Simulation summary

HSE06 ΔSCF on r2SCAN geometries run on a-InZnO (In:Zn = 1:3), In atom (neighbours O at 2.11, 2.15 and 2.26 Å; H at 1.84 and 1.87 Å; nearest metal In at 3.18 Å; 1.74 Å from the defect) at an O vacancy holding two H (charge 0; as two H on metals; the missing O was bonded to 3 In and 1 Zn; nearest metals In at 1.7 Å, Zn at 2.3 Å, In at 2.4 Å, In at 2.7 Å and In at 3.6 Å) (remark: not checked against measurements; a learned potential made the glass) finished: In 3d core-level binding energy shift relative to the In average in the defect-free film = 0.01 eV
r2SCAN with semicore states run on amorphous Ga-Zn oxide (Ga:Zn = 2:1), O atom (bonded to 2 Ga and 1 Zn at 1.80 to 1.95 Å), defect-free, quenched sample 4 (remark: such values missed their lab check; a learned potential made the glass) finished: ¹⁷O C_Q = 5.70 MHz
r2SCAN+rVV10 run on hydroxylated monoclinic HfO2(-111) with terminal and bridging OH densities of 2.3 and 2.3 nm⁻² respectively, band of the rock of CH3 bonded to Al (mixed with the rock of CH3 bonded to Al and Hf; 2 modes per cell) at the reacting site after the step O-H* + AlMe3 → O-AlMe2* + CH4, 1.3 nm² cell (remark: the product may have lower forms) finished: portion of the band attributable to the stated motion = 36 %
HSE06 on r2SCAN geometries run on a-GaZnO (Ga:Zn = 1:2), Ga atom (neighbours O at 1.88, 1.95, 1.97 and 2.05 Å; nearest metal Zn at 2.76 Å; 2.64 Å from the defect) with the most spin in its sphere at an O vacancy holding one H (charge 0; as H on metal; the missing O was bonded to 2 Ga and 1 Zn; nearest metals Zn at 1.6 Å, Ga at 2.0 Å, Ga at 2.6 Å, Ga at 3.2 Å and Zn at 3.2 Å) (remark: a learned potential made the glass; it may ionize in a larger cell; this form is never the stable one in HSE06) finished: s-projected atomic spin population (PAW sphere) = 0.098 electrons, p-orbital spin population in the atom's PAW sphere = 0.087 electrons, d-orbital spin population in the atom's PAW sphere = 0.019 electrons
rev-vdW-DF2 run on reaction ScCp2Cl* → ScCpCl* + (Cp)* on Sc/Si-terminated ScSi(010) (axes c < a < b) (remark: this method missed its lab check; DFT didn't follow the whole path) finished: forward activation barrier from the adsorbed reactant = 0.37 eV, transition-state energy referenced to the vapor-phase reactant = -2.09 eV
HSE06 on r2SCAN geometries run on amorphous multicomponent oxide with In, Ga and Zn cations in a mole ratio of 3:2:1, Ga atom (bonded to 4 O; 2.92 Å from the defect) at interstitial H (charge -1; as H on metal; nearest metals Ga at 1.6 Å, Ga at 2.9 Å, In at 3.0 Å, Zn at 3.5 Å and Ga at 3.5 Å) (remark: such values missed their lab check; a learned potential made the glass; usually not the lowest form at this charge; the sign means little, as η is near 1) finished: C_Q (e²qQ/h) of ⁷¹Ga = 16.3 MHz
HSE06 on r2SCAN+rVV10 geometries run on tin-doped Hf0.5Zr0.5O2, antipolar orthorhombic phase (Pbca), dopant concentration 6.25% of cation sites, clamped to the polar phase's (001) plane at -2% biaxial strain, in its own lowest orientation, one quasi-random Hf15Zr15Sn2O64 cell (remark: not checked against measurements) finished: calculated band-gap energy (counting any defect levels) = 5.5 eV
rev-vdW-DF2//r2SCAN+rVV10 run on bare wurtzite ZnO(10-10), ligand transfer O* + GeF4 → O-GeF3* + F*, which hands F to a top Zn atom (originally bonded to 3 O), 1.34 nm² cell (remark: not checked against measurements; a higher saddle may lie on the way; the saddle covers only a later part of the step; the saddle covers only part of the step) finished: reverse reaction barrier = 0.41 eV